{"compound": "Rb2ReBr5Cl", "space_group": "#107", "method": "r²SCAN+rVV10", "EFG tensor eigenvalue V_zz for Rb [×10²¹ V/m²]": 0.45, "EFG asymmetry parameter η at the Rb site": 0.07, "Rb quadrupolar coupling constant C_Q (absolute value) [MHz]": 1.44, "maximum rubidium nuclear quadrupole resonance (NQR) frequency [MHz]": 0.722, "EFG tensor eigenvalue V_zz for Re [×10²¹ V/m²]": -4.28, "EFG asymmetry parameter η at the Re site": 0.00}
{"compound": "K2InCl4F", "space_group": "#123", "method": "r²SCAN+rVV10", "EFG tensor eigenvalue V_zz for F [×10²¹ V/m²]": 11.9, "EFG asymmetry parameter η at the F site": 0.00}
{"compound": "Ba2InSn7", "space_group": "#115", "method": "r2SCAN", "EFG tensor eigenvalue V_zz for Ba [×10²¹ V/m²]": -4.82, "EFG asymmetry parameter η at the Ba site": 0.24, "Ba quadrupolar coupling constant C_Q (absolute value) [MHz]": 27.5, "maximum barium nuclear quadrupole resonance (NQR) frequency [MHz]": 13.9, "EFG tensor eigenvalue V_zz for In [×10²¹ V/m²]": -5.25, "EFG asymmetry parameter η at the In site": 0.00}
{"compound": "ScI2", "space_group": "P63mc", "method": "r²SCAN+rVV10", "EFG tensor eigenvalue V_zz for Sc [×10²¹ V/m²]": -1.42, "EFG asymmetry parameter η at the Sc site": 0.00, "Sc quadrupolar coupling constant C_Q (absolute value) [MHz]": 7.54, "maximum scandium nuclear quadrupole resonance (NQR) frequency [MHz]": 1.62}
{"compound": "Sc6MgSn", "space_group": "#123", "method": "r2SCAN", "EFG tensor eigenvalue V_zz for Mg [×10²¹ V/m²]": -0.48, "EFG asymmetry parameter η at the Mg site": 0.00, "Mg quadrupolar coupling constant C_Q (absolute value) [MHz]": 2.32, "maximum magnesium nuclear quadrupole resonance (NQR) frequency [MHz]": 0.697, "EFG tensor eigenvalue V_zz for Sn [×10²¹ V/m²]": 0.80, "EFG asymmetry parameter η at the Sn site": 0.00}
{"compound": "SrHfO3", "space_group": "#63", "method": "r2SCAN", "EFG tensor eigenvalue V_zz for Hf [×10²¹ V/m²]": -1.64, "EFG asymmetry parameter η at the Hf site": 0.08, "Hf quadrupolar coupling constant C_Q (absolute value) [MHz]": 134, "maximum hafnium nuclear quadrupole resonance (NQR) frequency [MHz]": 28.6}
{"compound": "C18H15Cl3CoN2", "space_group": "#2", "method": "r²SCAN+rVV10", "EFG tensor eigenvalue V_zz for Co [×10²¹ V/m²]": -4.37, "EFG asymmetry parameter η at the Co site": 0.68, "Co quadrupolar coupling constant C_Q (absolute value) [MHz]": 44.4, "maximum cobalt nuclear quadrupole resonance (NQR) frequency [MHz]": 9.04}
{"compound": "La2RhIn", "space_group": "#63", "method": "r2SCAN", "EFG tensor eigenvalue V_zz for La [×10²¹ V/m²]": -6.43, "EFG asymmetry parameter η at the La site": 0.79, "La quadrupolar coupling constant C_Q (absolute value) [MHz]": 32.0, "maximum lanthanum nuclear quadrupole resonance (NQR) frequency [MHz]": 6.40, "EFG tensor eigenvalue V_zz for Rh [×10²¹ V/m²]": -21.3, "EFG asymmetry parameter η at the Rh site": 0.04}
{"compound": "KCoTiSe3", "space_group": "#11", "method": "r2SCAN", "EFG tensor eigenvalue V_zz for K [×10²¹ V/m²]": -1.45, "EFG asymmetry parameter η at the K site": 0.09, "K quadrupolar coupling constant C_Q (absolute value) [MHz]": 2.11, "maximum potassium nuclear quadrupole resonance (NQR) frequency [MHz]": 1.06, "EFG tensor eigenvalue V_zz for Co [×10²¹ V/m²]": 2.80, "EFG asymmetry parameter η at the Co site": 0.40}
{"compound": "MgCu4Zn2", "space_group": "I4/mmm", "method": "r2SCAN", "EFG tensor eigenvalue V_zz for Mg [×10²¹ V/m²]": -0.14, "EFG asymmetry parameter η at the Mg site": 0.00, "Mg quadrupolar coupling constant C_Q (absolute value) [MHz]": 0.653, "maximum magnesium nuclear quadrupole resonance (NQR) frequency [MHz]": 0.196, "EFG tensor eigenvalue V_zz for Cu [×10²¹ V/m²]": 2.45, "EFG asymmetry parameter η at the Cu site": 0.87}
{"compound": "ErCuPb", "space_group": "P63mc", "method": "r2SCAN", "EFG tensor eigenvalue V_zz for Cu [×10²¹ V/m²]": -0.31, "EFG asymmetry parameter η at the Cu site": 0.00, "Cu quadrupolar coupling constant C_Q (absolute value) [MHz]": 1.64, "maximum copper nuclear quadrupole resonance (NQR) frequency [MHz]": 0.819, "EFG tensor eigenvalue V_zz for Pb [×10²¹ V/m²]": 14.7, "EFG asymmetry parameter η at the Pb site": 0.00}
{"compound": "Hf2Ni3Cu2", "space_group": "#12", "method": "r2SCAN", "EFG tensor eigenvalue V_zz for Hf [×10²¹ V/m²]": -10.8, "EFG asymmetry parameter η at the Hf site": 0.60, "Hf quadrupolar coupling constant C_Q (absolute value) [MHz]": 878, "maximum hafnium nuclear quadrupole resonance (NQR) frequency [MHz]": 181, "EFG tensor eigenvalue V_zz for Cu [×10²¹ V/m²]": -2.39, "EFG asymmetry parameter η at the Cu site": 0.43}
{"compound": "BaAgScS3", "space_group": "#63", "method": "r2SCAN", "EFG tensor eigenvalue V_zz for Ag [×10²¹ V/m²]": -3.22, "EFG asymmetry parameter η at the Ag site": 0.54, "EFG tensor eigenvalue V_zz for Ba [×10²¹ V/m²]": 4.14, "EFG asymmetry parameter η at the Ba site": 0.35, "Ba quadrupolar coupling constant C_Q (absolute value) [MHz]": 23.6, "maximum barium nuclear quadrupole resonance (NQR) frequency [MHz]": 12.1}
{"compound": "ScMg2Bi", "space_group": "#123", "method": "r2SCAN", "EFG tensor eigenvalue V_zz for Sc [×10²¹ V/m²]": -1.37, "EFG asymmetry parameter η at the Sc site": 0.00, "Sc quadrupolar coupling constant C_Q (absolute value) [MHz]": 7.26, "maximum scandium nuclear quadrupole resonance (NQR) frequency [MHz]": 1.56, "EFG tensor eigenvalue V_zz for Mg [×10²¹ V/m²]": -1.49, "EFG asymmetry parameter η at the Mg site": 0.34}
{"compound": "La3CuGa3Ge2", "space_group": "#189", "method": "r2SCAN", "EFG tensor eigenvalue V_zz for La [×10²¹ V/m²]": 7.06, "EFG asymmetry parameter η at the La site": 0.33, "La quadrupolar coupling constant C_Q (absolute value) [MHz]": 35.2, "maximum lanthanum nuclear quadrupole resonance (NQR) frequency [MHz]": 7.45, "EFG tensor eigenvalue V_zz for Cu [×10²¹ V/m²]": -1.62, "EFG asymmetry parameter η at the Cu site": 0.00}
{"compound": "MgCoZn12", "space_group": "#12", "method": "r2SCAN", "EFG tensor eigenvalue V_zz for Mg [×10²¹ V/m²]": -2.77, "EFG asymmetry parameter η at the Mg site": 0.22, "Mg quadrupolar coupling constant C_Q (absolute value) [MHz]": 13.3, "maximum magnesium nuclear quadrupole resonance (NQR) frequency [MHz]": 3.96, "EFG tensor eigenvalue V_zz for Co [×10²¹ V/m²]": 1.73, "EFG asymmetry parameter η at the Co site": 0.58}
{"compound": "ScFeIn2", "space_group": "Cmcm", "method": "r2SCAN", "EFG tensor eigenvalue V_zz for Sc [×10²¹ V/m²]": 2.28, "EFG asymmetry parameter η at the Sc site": 0.64, "Sc quadrupolar coupling constant C_Q (absolute value) [MHz]": 12.1, "maximum scandium nuclear quadrupole resonance (NQR) frequency [MHz]": 2.49, "EFG tensor eigenvalue V_zz for Fe [×10²¹ V/m²]": 4.93, "EFG asymmetry parameter η at the Fe site": 0.77}
{"compound": "Zr3NbO", "space_group": "#221", "method": "r2SCAN", "EFG tensor eigenvalue V_zz for Zr [×10²¹ V/m²]": 1.64, "EFG asymmetry parameter η at the Zr site": 0.00, "Zr quadrupolar coupling constant C_Q (absolute value) [MHz]": 6.97, "maximum zirconium nuclear quadrupole resonance (NQR) frequency [MHz]": 2.09, "EFG tensor eigenvalue V_zz for Nb [×10²¹ V/m²]": 0.00, "EFG tensor eigenvalue V_zz for O [×10²¹ V/m²]": 0.00}
{"compound": "LaAg2In3", "space_group": "#12", "method": "r2SCAN", "EFG tensor eigenvalue V_zz for La [×10²¹ V/m²]": -4.58, "EFG asymmetry parameter η at the La site": 0.92, "La quadrupolar coupling constant C_Q (absolute value) [MHz]": 22.8, "maximum lanthanum nuclear quadrupole resonance (NQR) frequency [MHz]": 4.44}
{"compound": "YScNi2B2C2", "space_group": "P4mm", "method": "r2SCAN", "EFG tensor eigenvalue V_zz for Ni [×10²¹ V/m²]": 4.10, "EFG asymmetry parameter η at the Ni site": 0.06, "Ni quadrupolar coupling constant C_Q (absolute value) [MHz]": 16.1, "maximum nickel nuclear quadrupole resonance (NQR) frequency [MHz]": 8.04}
{"compound": "ordered Sr0.5Ca0.5S", "space_group": "#123", "method": "r²SCAN+rVV10", "EFG tensor eigenvalue V_zz for Sr [×10²¹ V/m²]": 0.048, "EFG asymmetry parameter η at the Sr site": 0.00, "Sr quadrupolar coupling constant C_Q (absolute value) [MHz]": 0.355, "maximum strontium nuclear quadrupole resonance (NQR) frequency [MHz]": 0.059, "EFG tensor eigenvalue V_zz for Ca [×10²¹ V/m²]": -0.062, "EFG asymmetry parameter η at the Ca site": 0.00}
{"compound": "CuCdZnF6", "space_group": "#15", "method": "r²SCAN+U", "EFG tensor eigenvalue V_zz for Zn [×10²¹ V/m²]": -2.04, "EFG asymmetry parameter η at the Zn site": 0.68, "Zn quadrupolar coupling constant C_Q (absolute value) [MHz]": 6.01, "maximum zinc nuclear quadrupole resonance (NQR) frequency [MHz]": 1.68}
{"compound": "La2Ir3ZnSb4", "space_group": "#115", "method": "r2SCAN", "EFG tensor eigenvalue V_zz for La [×10²¹ V/m²]": -3.39, "EFG asymmetry parameter η at the La site": 0.17, "La quadrupolar coupling constant C_Q (absolute value) [MHz]": 16.9, "maximum lanthanum nuclear quadrupole resonance (NQR) frequency [MHz]": 3.60, "EFG tensor eigenvalue V_zz for Zn [×10²¹ V/m²]": -3.49, "EFG asymmetry parameter η at the Zn site": 0.00}
{"compound": "K2PbHgF8", "space_group": "#10", "method": "r2SCAN", "EFG tensor eigenvalue V_zz for K [×10²¹ V/m²]": 1.49, "EFG asymmetry parameter η at the K site": 0.95, "K quadrupolar coupling constant C_Q (absolute value) [MHz]": 2.17, "maximum potassium nuclear quadrupole resonance (NQR) frequency [MHz]": 1.24, "EFG tensor eigenvalue V_zz for Pb [×10²¹ V/m²]": 27.6, "EFG asymmetry parameter η at the Pb site": 0.30}
{"compound": "CaAl2SiO6", "space_group": "#14", "method": "r2SCAN", "EFG tensor eigenvalue V_zz for Ca [×10²¹ V/m²]": 4.67, "EFG asymmetry parameter η at the Ca site": 0.30, "Ca quadrupolar coupling constant C_Q (absolute value) [MHz]": 4.61, "maximum calcium nuclear quadrupole resonance (NQR) frequency [MHz]": 0.979, "EFG tensor eigenvalue V_zz for Si [×10²¹ V/m²]": -4.11, "EFG asymmetry parameter η at the Si site": 0.29}
{"compound": "Gd2In", "space_group": "#194", "method": "r2SCAN", "EFG tensor eigenvalue V_zz for In [×10²¹ V/m²]": 1.74, "EFG asymmetry parameter η at the In site": 0.00, "In quadrupolar coupling constant C_Q (absolute value) [MHz]": 32.5, "maximum indium nuclear quadrupole resonance (NQR) frequency [MHz]": 5.41}
{"compound": "Fe(BC4N4)2·2H2O", "space_group": "#122", "method": "r²SCAN+rVV10", "EFG tensor eigenvalue V_zz for O [×10²¹ V/m²]": -13.7, "EFG asymmetry parameter η at the O site": 0.60, "O quadrupolar coupling constant C_Q (absolute value) [MHz]": 8.51, "maximum oxygen nuclear quadrupole resonance (NQR) frequency [MHz]": 2.40, "EFG tensor eigenvalue V_zz for H [×10²¹ V/m²]": 3.29, "EFG asymmetry parameter η at the H site": 0.15}
{"compound": "TlAgSnF6", "space_group": "P312", "method": "r2SCAN", "EFG tensor eigenvalue V_zz for Tl [×10²¹ V/m²]": -0.011, "EFG asymmetry parameter η at the Tl site": 0.00, "EFG tensor eigenvalue V_zz for Ag [×10²¹ V/m²]": 4.37, "EFG asymmetry parameter η at the Ag site": 0.00, "EFG tensor eigenvalue V_zz for Sn [×10²¹ V/m²]": 1.67, "EFG asymmetry parameter η at the Sn site": 0.00}
{"compound": "Ra2CaOsO6", "space_group": "Fm-3m", "method": "r2SCAN", "EFG tensor eigenvalue V_zz for Ra [×10²¹ V/m²]": -3.22, "EFG asymmetry parameter η at the Ra site": 0.00, "EFG tensor eigenvalue V_zz for Ca [×10²¹ V/m²]": -0.18, "EFG asymmetry parameter η at the Ca site": 0.00, "Ca quadrupolar coupling constant C_Q (absolute value) [MHz]": 0.175, "maximum calcium nuclear quadrupole resonance (NQR) frequency [MHz]": 0.038}
{"compound": "CsTaSiSe5", "space_group": "P-1", "method": "r²SCAN+rVV10", "EFG tensor eigenvalue V_zz for Cs [×10²¹ V/m²]": 4.21, "EFG asymmetry parameter η at the Cs site": 0.55, "Cs quadrupolar coupling constant C_Q (absolute value) [MHz]": 0.349, "maximum cesium nuclear quadrupole resonance (NQR) frequency [MHz]": 0.072, "EFG tensor eigenvalue V_zz for Ta [×10²¹ V/m²]": 7.93, "EFG asymmetry parameter η at the Ta site": 0.44}
{"compound": "Rb3Na3CdBr8", "space_group": "#166", "method": "r²SCAN+rVV10", "EFG tensor eigenvalue V_zz for Rb [×10²¹ V/m²]": -4.59, "EFG asymmetry parameter η at the Rb site": 0.11, "Rb quadrupolar coupling constant C_Q (absolute value) [MHz]": 14.8, "maximum rubidium nuclear quadrupole resonance (NQR) frequency [MHz]": 7.42, "EFG tensor eigenvalue V_zz for Na [×10²¹ V/m²]": 0.26, "EFG asymmetry parameter η at the Na site": 0.17}
{"compound": "Sc2MnZnC", "space_group": "P4/mmm", "method": "r2SCAN", "EFG tensor eigenvalue V_zz for Sc [×10²¹ V/m²]": -8.86, "EFG asymmetry parameter η at the Sc site": 0.13, "Sc quadrupolar coupling constant C_Q (absolute value) [MHz]": 47.2, "maximum scandium nuclear quadrupole resonance (NQR) frequency [MHz]": 10.1, "EFG tensor eigenvalue V_zz for Mn [×10²¹ V/m²]": -15.6, "EFG asymmetry parameter η at the Mn site": 0.00}